We ran HSE06 ΔSCF on r²SCAN geometries on Be on the Ga site adjacent to an As vacancy in CuAu-type In0.5Ga0.5As (In and Ga in alternate (001) planes (the real alloy is mostly random), charge 0, atom: Be with 3 As at 2.21 to 2.23 Å, part of the defect) (remark: such values missed their lab check, which had only other elements; one k-point can split like atoms by about 0.3 eV) and found that its Be 1s core-level binding energy shift relative to substitutional Be on the Ga site in charge state -1 is 0.59 eV.